At the r²SCAN level, CaPtSn [P213] shows a density of 7.460 g/cm³, a mean distance to the nearest neighbour of 2.738 Å, a lattice constant a of 6.805 Å and a mean distance from the Ca site to its 4 nearest neighbours of 3.070 Å. According to r²SCAN, Mn2FePdNi2 [P3m1] has a density of 8.407 g/cm³, a mean distance to the nearest neighbour of 2.494 Å, a lattice constant a of 4.146 Å, a lattice constant c of 5.168 Å and a mean distance from the Pd site to its 14 nearest neighbours of 2.734 Å. At the r²SCAN level, AuPd2AgSn2 [P3m1] shows a density of 11.59 g/cm³, a mean distance to the nearest neighbour of 2.800 Å, a lattice constant a of 4.620 Å, a lattice constant c of 5.852 Å and a mean distance from the Ag site to its 11 nearest neighbours of 2.965 Å. At the r²SCAN level, B1 GaSb shows a density of 6.729 g/cm³, a mean distance to the nearest neighbour of 2.870 Å, a lattice constant a of 5.739 Å and a mean distance from the Sb site to its 6 nearest neighbours of 2.870 Å. Measurements on GaSb (cubic, F-43m) find a density of 5.61 g/cm³. At the r²SCAN level, MnMo7 [P4/mmm] shows a density of 9.767 g/cm³, a mean distance to the nearest neighbour of 2.714 Å, a lattice constant a of 4.442 Å, a lattice constant c of 6.259 Å and a mean distance from the Mn site to its 8 nearest neighbours of 2.724 Å. At the r²SCAN level, WCo7 [Fm-3m] shows a density of 11.10 g/cm³, a mean distance to the nearest neighbour of 2.508 Å, a lattice constant a of 7.093 Å and a mean distance from the Co site to its 12 nearest neighbours of 2.508 Å. At the GGA-PBEsol level, Ba2HfTaO6 [P4/mmm] shows a density of 8.737 g/cm³, a mean distance to the nearest neighbour of 2.209 Å, a lattice constant a of 5.811 Å, a lattice constant c of 4.110 Å and a mean distance from the Ba site to its 12 nearest neighbours of 2.906 Å. According to r²SCAN, W2GaC [P63/mmc] has a density of 14.04 g/cm³, a mean distance to the nearest neighbour of 2.277 Å, a lattice constant a of 3.064 Å, a lattice constant c of 13.07 Å and a mean distance from the W site to its 3 nearest neighbours of 2.122 Å. At the GGA-PBEsol level, CeRuSbO [P4/nmm] shows a density of 8.691 g/cm³, a mean distance to the nearest neighbour of 2.459 Å, a lattice constant a of 4.185 Å, a lattice constant c of 8.270 Å and a mean distance from the Sb site to its 4 nearest neighbours of 2.553 Å. At the r²SCAN level, Ba2UZnO6 [Fm-3m] (+4.5% biaxial strain in the (001) plane) shows a density of 7.206 g/cm³, a mean distance to the nearest neighbour of 2.224 Å, a shortest distance from Zn to its first shell of neighbours of 1.945 Å, a longest distance from Zn to its first shell of neighbours of 2.301 Å and a strain normal to the (001) plane of -3.961 %. At the r2SCAN+D3(BJ) level, ZrSeTe [C2] shows a density of 5.774 g/cm³, a mean distance to the nearest neighbour of 2.751 Å, a lattice constant a of 13.12 Å, a lattice constant b of 7.767 Å, a lattice constant c of 9.390 Å and a β of the conventional cell of 134.3 °. At the GGA-PBEsol level, CdGe2 [R-3m] shows a density of 6.494 g/cm³, a mean distance to the nearest neighbour of 2.684 Å and a lattice constant a of 3.935 Å.